{"compound": "GaAl5P6 (gallium aluminum phosphide)", "space_group": "P1", "system": "neutral O interstitial (O_{i}), 48-atom cell, from the pure elements", "method": "r2SCAN", "E_f [eV]": -1.85}
{"compound": "stishovite (SiO2)", "space_group": "P42/mnm", "system": "neutral O vacancy, 24-atom cell, Si-rich", "method": "r2SCAN", "E_f [eV]": 2.59}
{"compound": "ordered CdS0.5Se0.5", "space_group": "P-4m2", "system": "neutral antisite Se on the S sublattice (SeS), under +1.5% of biaxial strain in the (001) plane, 32-atom cell, from the pure elements", "method": "LDA", "remark": "doubtful: it includes the strain energy of another functional's geometry", "E_f [eV]": 0.20}
{"compound": "nickel gallium sulfide", "space_group": "C2/m", "system": "neutral Ga monovacancy (VGa), 28-atom cell, from the pure elements", "method": "rev-vdW-DF2", "remark": "doubtful", "E_f [eV]": 2.32}
{"compound": "cubic perovskite rubidium calcium fluoride", "system": "neutral F monovacancy (VF), 40-atom cell, from the pure elements", "method": "LDA", "remark": "doubtful: it includes the strain energy of another functional's geometry", "E_f [eV]": 7.13}
{"compound": "ordered Sc0.5Ga0.5N", "space_group": "Imma", "system": "neutral N monovacancy (VN) (next to 3 Ga and 3 Sc), 32-atom cell, from the pure elements", "method": "SevenNet-l3i5 (machine-learned potential)", "E_f [eV]": 2.19}
{"compound": "ordered Ga0.5Al0.5As", "space_group": "P1", "system": "neutral Al monovacancy (VAl) (site 2 of 3), 24-atom cell, from the pure elements", "method": "LDA", "E_f [eV]": 3.74}
{"compound": "hafnium silicon telluride", "space_group": "P4/nmm", "system": "neutral antisite Te on the Si sublattice (TeSi), 24-atom cell, from the pure elements", "method": "r2SCAN+D3(BJ)", "E_f [eV]": 0.85}